Calculated properties

With r²SCAN, we obtain for HfTi2Ni4As4 [Pm] a nearest-neighbour bond length d(Ni–As) of 2.32 Å, a nearest-neighbour bond length d(Ti–As) of 2.50 Å and a nearest-neighbour bond length d(Hf–As) of 2.69 Å.

Calculations on Ba2MgSbAs [Cmc21] with r²SCAN+rVV10 yield a nearest-neighbour bond length d(Mg–As) of 2.80 Å, a nearest-neighbour bond length d(Mg–Sb) of 2.87 Å, a nearest-neighbour bond length d(Ba–As) of 3.29 Å and a nearest-neighbour bond length d(Ba–Sb) of 3.36 Å.